DFT results

| Formula | Space group | lab value | Theory | Wavenumber of the most intense Raman band [1/cm] | Area fraction of the most intense Raman line in per cent | Raman efficiency of the strongest peak [×10⁻⁹ per cm per sr] | Summed Raman efficiency ΣS_i (all peaks) [×10⁻⁹ per cm per sr] | Average high-frequency dielectric constant ε∞ |
|---|---|---|---|---|---|---|---|---|
| lithium bitartrate (C4H5LiO6) | P21 | - | r2SCAN+rVV10 and r2SCAN | 2840 | 11 | 38 | 340 | 2.35 |
| Cu2CdSiSe2S2 | Fmm2 | - | r2SCAN | 266 | 31 | 2900 | 9200 | 7.54 |
| LiCdPO4 | Pna21 | - | r2SCAN | 937 | 20 | 30 | 150 | 2.89 |
| norsethite barium magnesium carbonate | R-3c | - | r2SCAN | 121 | 53 | 85 | 160 | 2.69 |
| Ag3NbTe2Se2 | Cmm2 | - | r2SCAN+rVV10 and r2SCAN | 186 | 29 | 2100 | 7200 | 6.40 |
| (H3O)LiSO4 | Pna21 | - | r2SCAN | 983 | 13 | 28 | 220 | 2.23 |
| Be2Ge2AsP3 | C2 | - | r2SCAN | 263 | 19 | 2800 | 15000 | 9.96 |
| Na3ErV2O8 | P21/c | - | r2SCAN | 856 | 23 | 120 | 510 | 3.24 |
| plumboselite (Pb3O2(SeO3)) | - | - | r2SCAN+rVV10 and r2SCAN | 145 | 25 | 510 | 2000 | 5.04 |
| SrPtTeO6 | P312 | - | r2SCAN | 676 | 60 | 510 | 860 | 4.06 |
| chalcopyrite AGS | - | electronic permittivity = 5.7 (chalcopyrite) | r2SCAN | 289 | 60 | 2400 | 4000 | 6.25 |
| InAlTe3 | Cc | - | r2SCAN+rVV10 and r2SCAN | 109 | 36 | 11000 | 30000 | 8.24 |
| TlBe2(BO3)F2 | R32 | - | r2SCAN | 109 | 25 | 7.7 | 31 | 2.67 |
| MgGaON | Pca21 | - | r2SCAN | 325 | 37 | 76 | 210 | 4.03 |
| Ca2LaSbO6 | Pc | - | r2SCAN | 683 | 28 | 91 | 330 | 3.80 |
| NSe2 | P1 | - | r2SCAN+rVV10 and r2SCAN | 52 | 32 | 7900 | 25000 | 5.18 |